DFT results

ωB97M-V without VV10//ωB97X-D3(BJ) run on gaseous SeI4, name: selenium tetraiodide (remark: not checked against measurements) finished: isotropic static electronic polarizability = 30.7 Å3
r2SCAN+rVV10 run on zinc blende GaN with Li on 8.33% of the cation sites and Nb on 8.33% of the cation sites, stress-free, one quasi-random Ga40Li4Nb4N48 cell finished: average Bader charge of Ga = 1.64 e, average Bader charge of Nb = 2.34 e, average Bader charge of Li = 0.87 e, average Bader charge of N = -1.64 e
scalar-relativistic r2SCAN run on an isolated pair of neutral Nb and La atoms, lowest electronic state found, spin-unrestricted finished: number of unpaired electrons (nα − nβ) at r = 0.35 Å = 2, number of unpaired electrons (nα − nβ) at r = 0.4 Å = 2, number of unpaired electrons (nα − nβ) at r = 0.45 Å = 2, number of unpaired electrons (nα − nβ) at r = 0.5 Å = 2, number of unpaired electrons (nα − nβ) at r = 0.6 Å = 2, number of unpaired electrons (nα − nβ) at r = 0.7 Å = 4
transition-state theory on HSE06-D3(BJ)//r2SCAN+rVV10 run on amorphous SiO2 with 4.1 Si-CH3 per nm², reaction Ru(tmm)(CO)3 → Ru(tmm)(CO)2* + CO (Ru(tmm)(CO)3 = tricarbonyl(trimethylenemethane)ruthenium), 1.45 nm² cell, gas at 10 Pa (remark: r2SCAN+rVV10 missed its lab check on sticking probabilities; may include the release of crowding strain; one patch of a glass that a learned potential made; the saddle may be that of another motion; the slab may have a lower form) finished: common logarithm of the net per-site reaction rate in s⁻¹ at 150 °C, competition from other reactions ignored = -12.9, common logarithm of the net per-site reaction rate in s⁻¹ at 250 °C, competition from other reactions ignored = -10.1, common logarithm of the net per-site reaction rate in s⁻¹ at 350 °C, competition from other reactions ignored = -8.1, common logarithm of the net per-site reaction rate in s⁻¹ at 450 °C, competition from other reactions ignored = -6.7
LDA run on BaZrO₃ in its perovskite form, (001) film at +1% biaxial strain, space group Fmmm, pseudocubic axes a ≤ b, single domain at 0 K and fixed strain (remark: not checked against measurements; its symmetry isn't settled) finished: effective dielectric constant perpendicular to the film plane over a ±1 MV/cm field range = 45.9, P_ind normal to the film (E = 1 MV/cm) = 3.98 μC/cm², out-of-plane Wst at 1 MV/cm = 1.96 J/cm³
transition-state theory on optB88-vdW//r2SCAN+rVV10 run on clean cobalt (0001) surface, MoO2Cl2 adsorbed, in-plane cell area 0.84 nm² (remark: not checked against measurements) finished: Ea(molecular desorption, 250 °C) in the Arrhenius rate law = 2.14 eV, log10(k_des/s⁻¹) for molecular desorption at 150 °C = -7.9, log10(k_des/s⁻¹) for molecular desorption at 250 °C = -3.0, log10(k_des/s⁻¹) for molecular desorption at 350 °C = 0.3, log10(k_des/s⁻¹) for molecular desorption at 450 °C = 2.6
RPBE run on Σ39 (111) twist grain boundary in fcc Ir (remark: not checked against measurements) finished: ideal work of separation = 3.37 J/m2
ωB97X-D3(BJ) run on gaseous MgBr(OH)⁻, doublet, anion of: bromo(hydroxo)magnesium finished: Mg–Br interatomic distance = 2.496 Å, Mg–O interatomic distance = 1.875 Å, Br–Mg–O angle = 116 degrees